{"formula": "K2LiGaF6", "sg": "Fm-3m", "case": "at 2.5 GPa", "xc": "HSE06", "remark": "doubtful", "hole mass (harmonic mean over directions) [m_e]": 2.620}
{"formula": "Al3As2Ga3Sb4", "sg": "P3m1, No. 156", "case": "(10-10) biaxial strain, ε_∥ = -2.4%, ε_⊥ = 0", "xc": "r2SCAN", "computed band gap [eV]": 0.00}
{"formula": "Al3Cu4Ni2Pt", "sg": "P3m1, No. 156", "xc": "PBEsol", "volume [Å³ per atom]": 13.7}
{"formula": "CdCs4MgSn2", "sg": "Cm, No. 8", "xc": "PET-OMAD-S (machine-learned potential)", "energy of formation [eV per atom]": -0.20}
{"formula": "Cu2DySi2", "sg": "I4/mmm, No. 139", "case": "ε_[001] = -1%, uniaxial", "xc": "SevenNet-l3i5 (machine-learned potential)", "energy relative to the unstrained cell [meV/atom]": 0.537, "uniaxial stress, positive in tension [GPa]": -1.081}
{"formula": "As2CaPt", "sg": "Cmcm, No. 63", "case": "at the lattice parameters of BaPtAs2", "xc": "PBEsol", "mean distance to the nearest neighbour [Å]": 2.717, "mean distance from the Ca site to its 15 nearest neighbours [Å]": 3.439}
{"formula": "C2Ga4SSe", "sg": "I-4, No. 82", "xc": "HSE06", "computed band gap [eV]": 2.25}
{"formula": "BaCu2MgP2", "sg": "P-3m1, No. 164", "case": "ε_biax = -1.5% in the (10-10) plane", "xc": "r2SCAN", "volume [Å³ per atom]": 18.3}